tetragonal YAgCr₂O₈ (I4̄m2, tetragonal), 300 K by r²SCAN -> frequency below which heat is carried (50%) 54 cm-1, frequency below which heat is carried (90%) 150 cm-1
monoclinic Cu₃(TeO₃)₂Br₂ (C2/m, monoclinic), 300 K by r²SCAN+rVV10 -> frequency below which heat is carried (50%) 37 cm-1, frequency below which heat is carried (90%) 161 cm-1
Sr3BCNCl2 (Pnma), at 600 K by r²SCAN -> frequency below which heat is carried (50%) 69 cm-1, frequency below which heat is carried (90%) 223 cm-1
ramsdellite MnO₂, 600 K by r²SCAN+U -> frequency below which heat is carried (50%) 132 cm-1, frequency below which heat is carried (90%) 305 cm-1
orthorhombic PdSeO₃ (Pnma, orthorhombic), 300 K by r²SCAN -> frequency below which heat is carried (50%) 51 cm-1, frequency below which heat is carried (90%) 150 cm-1
trigonal ZrSeS (P3m1, trigonal), 300 K by r²SCAN+rVV10 -> frequency below which heat is carried (50%) 47 cm-1, frequency below which heat is carried (90%) 123 cm-1
tetragonal Ba₃Sc₂O₆ (I4/mmm, tetragonal), 300 K by r²SCAN -> frequency below which heat is carried (50%) 63 cm-1, frequency below which heat is carried (90%) 320 cm-1
monoclinic SrMg₃Si₂ (C2/m, monoclinic), 300 K by r²SCAN -> frequency below which heat is carried (50%) 50 cm-1, frequency below which heat is carried (90%) 157 cm-1